Computed values

YLa$_2$MgN (No. 123) was studied in HSE06, where its lowest Γ-point phonon frequency excluding acoustic modes (imaginary reported as negative) equals -91.73 cm⁻¹.
Within GGA-PBEsol, AlBSb2 (P-4m2) is found to have a lowest Γ-point phonon frequency excluding acoustic modes (imaginary reported as negative) of 43.91 cm⁻¹.
Within HSE12s, CoMo (No. 123) (cell parameters taken from MoIr) is found to have a lowest Γ-point phonon frequency excluding acoustic modes (imaginary reported as negative) of 218.6 cm⁻¹.
Within HISS, cubic calcium titanium oxide is found to have a lowest Γ-point phonon frequency excluding acoustic modes (imaginary reported as negative) of -93.34 cm⁻¹.
Al$_3$CuAg$_2$ (No. 164) was studied in GGA-PBEsol, where its lowest Γ-point phonon frequency excluding acoustic modes (imaginary reported as negative) equals 43.54 cm⁻¹.
Bi$_2$SnZn (No. 122) (ε = +1.5% along [001], all other strain components zero) was studied in r²SCAN, where its lowest Γ-point phonon frequency excluding acoustic modes (imaginary reported as negative) equals 32.34 cm⁻¹.
ZnHg$_3$S$_3$Te (No. 6) was studied in SevenNet-0 (machine-learned potential), where its lowest Γ-point phonon frequency excluding acoustic modes (imaginary reported as negative) equals 24.43 cm⁻¹.
NbTa$_2$C$_2$ (No. 15) was studied in GGA-PBEsol, where its lowest Γ-point phonon frequency excluding acoustic modes (imaginary reported as negative) equals 127.2 cm⁻¹, its electron-phonon coupling constant λ equals 0.310 and its electron mean free path λ (300 K) equals 8.950 nm.
Al$_2$MgSe$_4$ (No. 121) was studied in PET-OMAD-S (machine-learned potential), where its lowest Γ-point phonon frequency excluding acoustic modes (imaginary reported as negative) equals 84.59 cm⁻¹.
ZnCdBe$_2$Se$_4$ (No. 38) was studied in r²SCAN, where its lowest Γ-point phonon frequency excluding acoustic modes (imaginary reported as negative) equals 50.57 cm⁻¹, its one-third of the trace of the high-frequency dielectric tensor equals 6.049 and its n$_∞$ (orientational average) equals 2.459.
Cu4S3O (I-42m) was studied in HSE06, where its lowest Γ-point phonon frequency excluding acoustic modes (imaginary reported as negative) equals 103.2 cm⁻¹.
Within r²SCAN, AlTi$_2$C (No. 166) (ε$_{biax}$ = -0.5% in the (11$\bar{2}$0) plane) is found to have a lowest Γ-point phonon frequency excluding acoustic modes (imaginary reported as negative) of 184.8 cm⁻¹.